{"compound": "gaseous Hf(OMe)4(py)⁺", "system": "doublet, cation of: tetramethoxo(pyridine)hafnium", "method": "ωB97X-D3(BJ)", "highest Hirshfeld spin population on one methoxo ligand": 0.95, "Hirshfeld spin population on the pyridine ligand": 0.00}